DFT results

In the lab, In2O3 (Ia-3) shows an electron affinity of 4.5 eV. We ran GGA-PBE on the (0001) surface of corundum-type In2O3 [R-3c] (9.8 Å film) and found that its electron affinity is 5.0 eV.
When a (001) film of SiO2 (about 9 Å thick) is calculated with DFT-LDA, the electron affinity is 4.5 eV.